Simulation summary

formula; space group; system; functional; total magnetic moment per atom [μ_B/atom]
FeGaO4; I41md; +0.8% biaxial strain in the (001) plane; r2SCAN; 0.0